With r2SCAN+rVV10, we obtain for KSc4Zr4Nb2C9F2 in R3m a calculated electronic band gap of 0.00 eV. Calculations on Ga2Te2S in Cc with r2SCAN+rVV10 yield a calculated electronic band gap of 1.86 eV. With r²SCAN, we obtain for CsTaTeO6 in Imma a calculated electronic band gap of 3.06 eV. With r²SCAN, we obtain for V2WCr in Fm-3m a calculated electronic band gap of 0.00 eV.